rhombohedral AcBr2F in R3m was studied in r2SCAN+rVV10, where its density-of-states mass of conduction electrons equals 0.80 m₀, its CB effective density of states at room temperature equals 1.8e+19 per cm³, its splitting between the lowest and second-lowest conduction bands equals 1.52 eV, its effective mass of holes equals 1.1 m₀, its valence-band density-of-states effective mass equals 1.4 m₀ and its effective valence band density of states (300 K) equals 4.1e+19 per cm³.